* ordered Sn0.25Ge0.75 (Imm2): rev-vdW-DF2 volume 26.3 Å³/atom
* ordered PbSe0.5Te0.5 (P4/mmm): HSE volume 32.1 Å³/atom